Compound & Space group & Case & Method & Remark & Result \\
\hline
NbWO$_{4}$ & P$\bar{6}$m2, No. 187 & with +1.5% equibiaxial strain applied parallel to (0001) & PBE+D3(BJ) & doubtful & electronic DOS in a window of about ±0.4 eV centered on the Fermi energy 0.327 states/eV per atom \\
Sc$_{6}$GaAlC$_{2}$ & P4/mmm, No. 123 & neutral native Ga interstitial, 30 atoms per supercell, pure elements as reference & SevenNet-l3i5 (machine-learned potential) & - & defect formation enthalpy ΔH$_{f}$ 1.55 eV \\
TiSSe & P3m1, No. 156 & 2D slab, 4-layer & LDA & doubtful & work function Φ 5.71 eV \\
HfZrSiGeO8 & I-4m2 & neutral O vacancy (next to 1 Ge), 36-atom cell & HSE06@PBE & - & calculated widest DOS gap near the Fermi level E$_{F}$ 4.774 eV; calculated E$_{gap}$ (HOMO-LUMO) 4.774 eV \\
MnCl$_{2}$ (manganous chloride) & C2/m, No. 12 & - & LDA & - & maximum local spin moment 4.357 μB \\
InGa$_{2}$Al$_{2}$Sb$_{5}$ & R3m, No. 160 & (11$\bar{2}$0) surface plane, film thickness 4.4 Å & GGA-PBEsol & - & ionization potential 4.95 eV \\
Tc (technetium) & Fm$\bar{3}$m, No. 225 & (001) surface plane, film thickness 11.6 Å & LDA & doubtful: it includes the strain energy of another functional's geometry & E$_{surf}$ 3.48 J m-2 \\
PdNi4 & C2/m & (100) surface, 7.2 Å film & GGA-PBEsol & - & magnetic moment 0.63 Bohr magnetons per atom \\